Calculated properties

SevenNet-0+D3(BJ) (machine-learned potential) gives Cd3HgMn2Te6 (P3m1) (remark: not the ground state) a compression modulus of 38 GPa.
MACE-MPA-0 (machine-learned potential) gives Cs2Li4PSb (Pmm2) a compression modulus of 20 GPa.
DFT-PBEsol predicts that Ag2CaPbBr6 (R3) has a compression modulus of 33 GPa.
DFT-PBEsol predicts that CdHgZn2S4 (P-42m) has a compression modulus of 69 GPa.
DFT-HSE06 predicts that MgAuZn2 (P4/mmm) has a compression modulus of 80 GPa.
DFT-PBEsol gives Cd2Zn2Se3Te (R3m) a compression modulus of 54 GPa.
DFT-HSE06 predicts that Zr5Hg (P4/mmm) has a compression modulus of 95 GPa.
DFT-PBEsol gives BaLaCuO4 (I4mm) a compression modulus of 135 GPa.
PET-OMAD-S (machine-learned potential) gives ZnSbAs (P3m1) a compression modulus of 60 GPa.
PET-MAD-S 1.6+D3(BJ) (machine-learned potential) predicts that CaNbOsGa (F-43m) has a compression modulus of 162 GPa.
MACE-MPA-0 (machine-learned potential) predicts that HfAgNiAl (P63mc) has a compression modulus of 129 GPa.
PET-OMAD-S (machine-learned potential) gives Mg2CdZnTe4 (R3m) a compression modulus of 53 GPa.
DFT-PBEsol predicts that Sr3Be3SbAs2H3 (R3) has a compression modulus of 60 GPa.
DFT-PBEsol predicts that Ta3W5 (Cmmm) has a compression modulus of 279 GPa.
DFT-PBEsol gives Cs2Mg2CuAgSe4 (C2/m) a compression modulus of 22 GPa.
rigid-ion Morse (force field) predicts that Ba3SrZn4O8 (Pm) has a compression modulus of 89 GPa.